Calculated properties

the gas-phase ligand exchange Si(CH3)4 + SiH2Cl2 → SiCl(CH3)3 + SiH2ClCH3 | PW6B95-D3(BJ)//ωB97X-D3(BJ) (remark: not checked against measurements) | heat of reaction ΔH at 298 K: -26.8 kJ mol⁻¹
gas-phase reaction Bi(NEt2)3 + NH3 → Bi(NH2)(NEt2)2 + HNEt2 | PBE0-D3(BJ) (remark: not checked against measurements) | heat of reaction at 298 K (ΔH, negative if exothermic): 3.2 kJ mol⁻¹ | ΔrS(298 K, 1 bar): 50 J/(mol K)
the gas-phase reaction MoO2Br2 + Si(OCH3)(OSiH3)3 → MoO(OSi(OSiH3)3)(CH3O)Br2, second reactant: a molecular model of a methoxy group; surface modeled: silica | r²SCAN-D4//ωB97X-D3(BJ) (remark: not checked against measurements) | heat of reaction ΔH at 298 K: -62.1 kJ mol⁻¹
gas-phase conversion of Rh(CH<sub>2</sub>CHCH<sub>2</sub>)<sub>3</sub> to Rh(CH<sub>2</sub>CHCH<sub>2</sub>)<sub>2</sub>(OOH) via protonolysis by H<sub>2</sub>O<sub>2</sub> with release of CH<sub>3</sub>CHCH<sub>2</sub> | PW6B95-D3(BJ)//ωB97X-D3(BJ) (remark: the same calculation in ωB97M-V missed its lab check on transition metals' reaction enthalpies) | heat of reaction ΔH at 298 K: 28.1 kJ mol⁻¹
gas-phase reaction Al(N(CH3)2)2F → Al(N(CH3)2)F + N(CH3)2 | CCSD(T)//PBE0-D3(BJ) (remark: not checked against measurements) | ΔH<sub>rxn</sub> at 298 K: 385.8 kJ mol⁻¹
the gas-phase oxidative addition W(CO)5 + HI → WHI(CO)5 | PBE0-D3(BJ)//ωB97X-D3(BJ) (remark: the same calculation in ωB97M-V missed its lab check on transition metals' reaction enthalpies) | heat of reaction ΔH at 298 K: -126.3 kJ mol⁻¹
silylation channel of the gas-phase TiI4 + Si2H6 reaction leading to Ti(SiH3)I3 + SiH3I | CCSD(T)//ωB97X-D3(BJ) (remark: not checked against measurements) | heat of reaction ΔH at 298 K: 84.5 kJ mol⁻¹
the gas-phase reaction RuCp2 + HF → RuCpF + CpH | CCSD(T)//PBE0-D3(BJ) (remark: not checked against measurements) | heat of reaction at 298 K (ΔH, negative if exothermic): 269.6 kJ mol⁻¹
gas-phase oxidative addition Ir(C2H4)Cp + H2 → IrH2(C2H4)Cp | r²SCAN-D4//ωB97X-D3(BJ) (remark: the same calculation in ωB97M-V missed its lab check on transition metals' reaction enthalpies) | heat of reaction ΔH at 298 K: -186.1 kJ mol⁻¹
gas-phase reaction SiBrCl3 → SiBrCl2 + Cl | PBE0-D3(BJ) (remark: not checked against measurements) | ΔH<sub>rxn</sub> at 298 K: 437.6 kJ mol⁻¹ | entropy change of the reaction at 298 K and 1 bar: 151 J/(mol K)
the gas-phase reaction Hf(MeCp)2(CH3)2 + Si(O)(OSiH3)2 → Hf(OSi(CH3)(OSiH3)2)(MeCp)2(CH3), second reactant: a molecular model of a silanone, which is an Si=O; surface modeled: silica | r²SCAN-D4//ωB97X-D3(BJ) (remark: not checked against measurements) | heat of reaction ΔH at 298 K: -396.8 kJ mol⁻¹
gas-phase reaction Pd(dmap)2 + H2O → Pd(OH)(dmap) + Hdmap, dmap: 1-dimethylamino-2-propoxo | CCSD(T)//PBE0-D3(BJ) (remark: not checked against measurements) | heat of reaction at 298 K (ΔH, negative if exothermic): 192.4 kJ mol⁻¹
the gas-phase reaction BH2I → BHI + H | ωB97M-V//PBE0-D3(BJ) (remark: not checked against measurements) | ΔH<sub>rxn</sub> at 298 K: 439.0 kJ mol⁻¹
the gas-phase reaction CH3C(CH2)NH2 → CH3CCH + NH3 | PBE0-D3(BJ) (remark: not checked against measurements) | ΔH<sub>rxn</sub> at 298 K: 153.5 kJ mol⁻¹ | entropy change of the reaction at 298 K and 1 bar: 142 J/(mol K)
vapor-phase conversion of SiH<sub>3</sub>CH<sub>3</sub> and OH into SiH<sub>3</sub>CH<sub>2</sub> and H<sub>2</sub>O by an abstraction mechanism | CCSD(T)//ωB97X-D3(BJ) | heat of reaction ΔH at 298 K: -71.2 kJ mol⁻¹
the gas-phase reaction Ru(dmpd)2 + H2 → Ru(dmpd)H + Hdmpd, dmpd: 2,4-dimethylpentadienyl | PBE0-D3(BJ) (remark: not checked against measurements) | heat of reaction at 298 K (ΔH, negative if exothermic): 219.0 kJ mol⁻¹ | ΔrS(298 K, 1 bar): 121 J/(mol K)